First-principles data

X1-Tb2SiO5; HSE (remark: 4f levels left out); calculated band gap Eg 6.48 eV
MoTe2O7 (P2_1/c); an optimally tuned hybrid with spin-orbit coupling; calculated band gap Eg 4.66 eV
beta1-Cu3Al (Fm-3m); r²SCAN; calculated band gap Eg 0.00 eV
Os3Ge3As4 (Im-3m); HSE; calculated band gap Eg 0.00 eV